First-principles data

According to r2SCAN, Mg3Ga12Sn in P4/mmm has a colour parameter L* of 96, a CIELAB a* of 0.00, a CIELAB b* of 0.00 and a C*ab of 0.00.
At the r2SCAN level, ZrCuGe₂ in P4/nmm, no. 129 shows a main component Vzz of the EFG tensor at Zr of -0.12 ×10²¹ V/m², a Zr-site field-gradient asymmetry parameter of 0.00, a magnitude of the Zr quadrupole coupling constant of 0.494 MHz, a frequency of the uppermost Zr NQR line of 0.148 MHz, a main component Vzz of the EFG tensor at Cu of 0.98 ×10²¹ V/m² and a Cu-site field-gradient asymmetry parameter of 0.00.